Task: estimate the r2SCAN meta-GGA result for tetragonal RhAu$_{2}$Zn$_{3}$ (space group P4/mmm) (on the lattice of RhNi2Zn3).
Answer: ρλ product along [001] 9.930 10⁻¹⁶ Ω m²

Q: What does DFT (PBEsol) give for TaSe2 (space group P63/mmc)?
A: The ρλ product along [001] is 40.74 10⁻¹⁶ Ω m².

Q: What does DFT (PBEsol) give for trigonal AgAuIn$_{2}$ (space group P$\bar{3}$m1) (remark: doubtful)?
A: The ρλ product along [001] is 10.25 10⁻¹⁶ Ω m².

Task: estimate the DFT (PBEsol) result for hexagonal ZrCu$_{5}$ (space group P6/mmm).
Answer: ρλ product along [001] 7.095 10⁻¹⁶ Ω m²

Task: estimate the DFT (PBEsol) result for rhombohedral Ag$_{2}$Zn$_{3}$Al (space group R$\bar{3}$m).
Answer: ρλ product along [001] 8.509 10⁻¹⁶ Ω m²

Q: What does r2SCAN meta-GGA give for rhombohedral Au$_{3}$Ag$_{2}$Sn (space group R32)?
A: The ρλ product along [001] is 17.46 10⁻¹⁶ Ω m².

Q: What does r2SCAN meta-GGA give for hexagonal LaNi$_{3}$Zn$_{2}$ (space group P6/mmm)?
A: The ρλ product along [001] is 8.396 10⁻¹⁶ Ω m².

Task: estimate the r2SCAN meta-GGA result for CuHfSn (space group P63mc).
Answer: ρλ product along [001] 12.22 10⁻¹⁶ Ω m²

Q: What does r2SCAN meta-GGA give for tetragonal SrPtAl$_{3}$ (space group I4mm)?
A: The ρλ product along [001] is 15.85 10⁻¹⁶ Ω m².

Task: estimate the r2SCAN meta-GGA result for AuInSn (space group P63mc).
Answer: ρλ product along [001] 11.81 10⁻¹⁶ Ω m²

Task: estimate the r2SCAN meta-GGA result for tetragonal YTiNb$_{2}$Ge$_{2}$ (space group P4mm).
Answer: ρλ product along [001] 20.19 10⁻¹⁶ Ω m²

Task: estimate the DFT (PBEsol) result for hexagonal BaIn$_{5}$ (space group P6/mmm).
Answer: ρλ product along [001] 26.83 10⁻¹⁶ Ω m²

Q: What does r2SCAN meta-GGA give for tetragonal LaZnAl (space group P4/nmm)?
A: The ρλ product along [001] is 40.21 10⁻¹⁶ Ω m².

Task: estimate the r2SCAN meta-GGA result for tetragonal TiAu$_{2}$Zn (space group P4/mmm).
Answer: ρλ product along [001] 12.72 10⁻¹⁶ Ω m²

Q: What does r2SCAN meta-GGA give for Zr2Mg (space group I4/mmm) (on the lattice of Zr2Cd) (remark: doubtful)?
A: The ρλ product along [001] is 25.22 10⁻¹⁶ Ω m².

Q: What does r2SCAN meta-GGA give for BaSrGa2Si2 (space group P4mm)?
A: The ρλ product along [001] is 123.4 10⁻¹⁶ Ω m².

Q: What does DFT (PBEsol) give for tetragonal La$_{3}$Zn$_{2}$Ge (space group P4/mmm)?
A: The ρλ product along [001] is 18.52 10⁻¹⁶ Ω m².

Task: estimate the DFT (PBEsol) result for ZrNi2P2 (space group I4/mmm).
Answer: ρλ product along [001] 12.96 10⁻¹⁶ Ω m²

Q: What does r2SCAN meta-GGA give for Au5In (space group P4/mmm)?
A: The ρλ product along [001] is 10.84 10⁻¹⁶ Ω m².

Task: estimate the r2SCAN meta-GGA result for W3N2 (space group R-3m).
Answer: ρλ product along [001] 31.02 10⁻¹⁶ Ω m²

Q: What does r2SCAN meta-GGA give for trigonal Y$_{3}$GeS$_{2}$ (space group P$\bar{3}$m1)?
A: The ρλ product along [001] is 25.50 10⁻¹⁶ Ω m².

Task: estimate the r2SCAN meta-GGA result for CaScCu2Ga2 (space group P-3m1).
Answer: ρλ product along [001] 20.09 10⁻¹⁶ Ω m²

Q: What does DFT (PBEsol) give for tetragonal LaTiPt$_{2}$Al (space group I$\bar{4}$m2) (on the lattice of SrTiPt2Al)?
A: The ρλ product along [001] is 44.74 10⁻¹⁶ Ω m².

Q: What does r2SCAN meta-GGA give for tetragonal CaGeC (space group P4/nmm)?
A: The ρλ product along [001] is 38.85 10⁻¹⁶ Ω m².